Simulation summary

Crystal	Symmetry	expt.	Functional	Band gap Eg including spin-orbit coupling (r2SCAN) [eV]
9R-barium metasilicate	-	-	r²SCAN with spin–orbit coupling	4.33
Nb₃ScSe₆	P6₃/mcm, #193	-	r²SCAN with spin–orbit coupling	0.15
CeLiClF₄	C2/m, #12	-	r²SCAN with spin–orbit coupling	1.18
zirconium phosphate sulfate (Zr₂(PO₄)₂(SO₄))	Cc, #9	-	r²SCAN with spin–orbit coupling	4.96
MgBiAtO₆	P312, #149	-	r²SCAN with spin–orbit coupling	0.38
Ge₂S₅	P1̄, #2	-	r²SCAN with spin–orbit coupling	2.21
NaAc2TaS6	R-3	-	r²SCAN with spin–orbit coupling	1.34
Rb2KScI6	Fm-3m	-	r²SCAN with spin–orbit coupling	2.52
C11H20Cl2GeN2	Cc	-	r²SCAN with spin–orbit coupling	3.80
La₂PbCaO₆	R3, #146	-	r²SCAN with spin–orbit coupling	2.85
C₂₄H₂₀CdN₁₀O₆	P1̄, #2	-	r²SCAN with spin–orbit coupling	2.17
zinc bromide (ZnBr₂)	I4₁/acd, #142	-	r²SCAN with spin–orbit coupling	3.65
zinc arsenide (Zn₃As₂)	P4₂/nmc, #137	Zn3As2 (tetragonal): band gap = 0.93 eV (300 K)	r²SCAN with spin–orbit coupling	0.15
Hg₂GeS₄	I4̄2m, #121	-	r²SCAN with spin–orbit coupling	1.48
ZrY₃O₆	R3̄, #148	-	r²SCAN with spin–orbit coupling	0.19
Sr4Ti5Si4O22	C2/m	-	r²SCAN with spin–orbit coupling	2.42
TiCs₂Se₃	C2/m, #12	-	r²SCAN with spin–orbit coupling	1.41
BiMgSr₂Sb	Cmc2₁, #36	-	r²SCAN with spin–orbit coupling	0.70
Rb(H2Se)(SeH)	Cmc21	-	r²SCAN with spin–orbit coupling	3.50
Cs4GeTe6	P21/c	-	r²SCAN with spin–orbit coupling	1.19
ScPbRbCl₆	P3̄1c, #163	-	r²SCAN with spin–orbit coupling	3.85
C₁₀H₁₁NO₂S	P1̄, #2	-	r²SCAN with spin–orbit coupling	3.58
Sn₂BiYO₇	Imma, #74	-	r²SCAN with spin–orbit coupling	2.99
Li3GaAs2	Ibam	-	r²SCAN with spin–orbit coupling	0.30
Ti₂SrO₅	C2, #5	-	r²SCAN with spin–orbit coupling	2.45
zirconyl sulfate (ZrO(SO₄))	C2/c, #15	-	r²SCAN with spin–orbit coupling	4.69
Ca(OH)I·4H₂O	P1̄, #2	-	r²SCAN with spin–orbit coupling	3.74
C₁₀H₁₀Ag₃N₃O₁₂S₂	Pc, #7	-	r²SCAN with spin–orbit coupling	2.72
GaInAg₂S₄	I4̄, #82	-	r²SCAN with spin–orbit coupling	1.16
Cu₃Li₂KAs₂	R3̄m, #166	-	r²SCAN with spin–orbit coupling	0.33
LiAsF₆·H₂O	Imma, #74	-	r²SCAN with spin–orbit coupling	5.68
BiScB₂O₆	R3̄, #148	-	r²SCAN with spin–orbit coupling	3.40